Computed values

When a germanium dopant on a phosphorus site in InP (charge 0, spin 1/2, about C1 symmetry, nucleus: P with 4 In at 2.56 to 2.59 Å, 4.11 Å from the atom with the most spin) is calculated with DD-PBE0 on HSE06 geometries (remark: sensitive to the k-mesh), the N↑ − N↓ in the atom's Voronoi cell is 0.068 electrons.
When an In atom (with a share of the trapped electrons; neighbours O at 2.13, 2.18, 2.23, 2.25 and 2.55 Å; nearest metal In at 2.86 Å; 4.11 Å from the defect) at an O vacancy holding one H (charge -1; as H on metal; the missing O was bonded to 3 Ga; nearest metals Ga at 1.9 Å, Ga at 2.1 Å, Ga at 2.4 Å, Ga at 2.7 Å and Ga at 3.4 Å) in amorphous In-Ga-O with In:Ga = 1:2 is calculated with HSE06 on r2SCAN geometries (remark: such values missed their lab check, which had only other elements; a learned potential made the glass; it may ionize in a larger cell; metals trap two of the electrons, and in HSE06 such forms are almost never as stable as charge +1), the ¹¹⁵In quadrupolar coupling constant C_Q is 335 MHz and the asymmetry η_Q of the quadrupole coupling tensor is 0.16.